Computed values

Compound; Space group; Case; Theory; Result; measured
chalcopyrite cadmium silicon diarsenide; -; (100) plane strained biaxially by -0.75%; HSE; "calculated smallest direct gap 1.521 eV; hole mass (harmonic mean over directions) 0.183 m_e; energy relative to the unstrained cell 1.004 meV/atom; mean in-plane stress, positive in tension -0.789 GPa"; unstrained CdSiAs2 (chalcopyrite, I-42d): band gap = 1.6 eV (298 K)
BWO; #41; (001) plane strained biaxially by -1.5%; GAM; calculated smallest direct gap 2.296 eV; -
BaAuAlF6; P312; at 1.5 GPa; GW (G0W0@HSE06); calculated smallest direct gap 5.495 eV; -
MgHgS2; Cm; +2% biaxial strain in the (001) plane; HSE; "calculated smallest direct gap 2.041 eV; energy relative to the unstrained cell 4.154 meV/atom; mean in-plane stress, positive in tension 1.371 GPa"; -
MgAg2GeS2Se2; #42; -; HSE; calculated smallest direct gap 1.431 eV; -
CS2; P42/mnm; at 2 GPa; r2SCAN0; calculated smallest direct gap 4.440 eV; -
scheelite-type SrMoO4; I41/a; at 8 GPa; HSE; calculated smallest direct gap 5.370 eV; -
PS2; #102; -; HSEsol; calculated smallest direct gap 1.037 eV; -